First-principles data

- Nb8AsP7 [Amm2], C dopant on a P site (site 3 of 5), 1/14 substitution: r²SCAN substitution energy 2.57 eV
- wurtzite ZnSe [P63mc], Ca substituting for Zn, 1 in 24: r2SCAN-L (remark: doubtful: it includes the strain energy of another functional's geometry) substitution energy -1.74 eV
- Cu2CrGaO4 [C2/m], Pb dopant on a Cu site, 1/8 substitution: r2SCAN+rVV10 (remark: doubtful: it includes the strain energy of another functional's geometry) substitution energy 1.31 eV
- SrNiCuZn [R3m], Li substituting for Zn, 1 in 8: vdW-DF2 (remark: doubtful: it includes the strain energy of another functional's geometry) substitution energy 0.20 eV
- CoPtNi2Al4 [P4mm], Mn substituting for Co, 1 in 4: PET-OMat-S (machine-learned potential) substitution energy 0.64 eV
- NbTe2, In dopant on a Nb site in a sheet, 1/12 substitution: HSE (remark: doubtful: it includes the strain energy of another functional's geometry) substitution energy 1.77 eV
- RuAl6 [Cmcm], Pd dopant on an Al site (site 3 of 3), 1/24 substitution: MACE-MPA-0 (machine-learned potential) substitution energy -0.92 eV
- cubic Laves phase TiCo2, Ga dopant on a Ti site, 1/8 substitution: GGA-PBEsol substitution energy 0.59 eV
- Mg2Ga [P-62m], Pb dopant on a Mg site (13-fold site), 1/18 substitution: PET-OMat-S (machine-learned potential) substitution energy 0.49 eV
- IrN2 [P21/c], As substituting for N (site 1 of 2), 1 in 32: r2SCAN+D3(BJ) (remark: doubtful: the cell isn't fully relaxed) substitution energy 2.11 eV
- HfNbNiGe2 [C2/m], Ti substituting for Hf, 1 in 6: r²SCAN substitution energy 0.25 eV
- Sr2ZnSb2 [Ibam], Te dopant on a Sb site, 1/12 substitution: r²SCAN substitution energy -0.57 eV
- RbTlS [P3m1], N dopant on a S site, 1/9 substitution: PET-OMat-S (machine-learned potential) substitution energy 4.17 eV
- SrMgZn [P-6m2], Cd substituting for Zn, 1 in 12: r²SCAN substitution energy -0.27 eV
- Na4Ag2PSb [Amm2], Si dopant on a Sb site, 1/4 substitution: LDA (remark: doubtful: it includes the strain energy of another functional's geometry) substitution energy 1.93 eV
- Sr2Bi2O5 [P2_1/c], Sb dopant on a Bi site, 1/8 substitution: PET-MAD-S 1.6 (machine-learned potential) substitution energy -0.57 eV
- WIr3 [Pm-3m], Ta dopant on a W site, 1/8 substitution: vdW-DF3-opt2 (remark: doubtful: it includes the strain energy of another functional's geometry) substitution energy -1.72 eV
- RbAuZnS2 [C2/m], Se dopant on a S site, 1/12 substitution: r²SCAN substitution energy 0.20 eV
- LaPt2B2C [I4/mmm], P substituting for C, 1 in 5: PET-OMat-S (machine-learned potential) substitution energy 0.81 eV
- Nb3Mo13 [Pm-3m], Ti dopant on a Mo site (site 3 of 4), 1/26 substitution: r²SCAN (remark: doubtful) substitution energy -0.41 eV
- BiGaTeO6 [P312], Zn dopant on a Ga site, 1/6 substitution: GGA-PBEsol substitution energy 2.69 eV
- CaRuO3 [P6_322], Na dopant on a Ca site, 1/6 substitution: TPSS (remark: doubtful: it includes the strain energy of another functional's geometry) substitution energy 3.32 eV
- Cd3SnSe4 [I-42m], In substituting for Sn, 1 in 4: PET-OMat-S (machine-learned potential) substitution energy -0.40 eV
- Au8AgZn5 [I-4], In substituting for Zn (site 1 of 2), 1 in 10: LDA (remark: doubtful: it includes the strain energy of another functional's geometry) substitution energy 0.34 eV